Calculated properties

DFT (PBEsol) gives the band of the bend of OH bonded to Si (mixed with the Si-O stretch of O bonded to Hf and Si; the higher in wavenumber of 2 such; one mode per cell) at the reacting site before the step O-Hf(C5H5)(OH)2* + H2O → O-Hf(OH)3* + CpH (earlier: HfCp(NMe2)3 binds at O-H and loses NMe2 as HNMe2, then H2O replaces the grafted group's NMe2 with OH, releasing HNMe2 (twice)) on hydroxylated α-cristobalite SiO₂(101) (single silanols, 4.9 OH/nm²) (cell covering 1.6 square nanometres) (remark: not checked against measurements; rough, from few k-points) an integrated IR absorption intensity per cell, summed over both in-plane polarisations of 59 km/mol.